{"formula": "GaPrSi", "sg": "Cmcm", "xc": "r²SCAN", "average volume per atom [A^3/atom]": 24.5}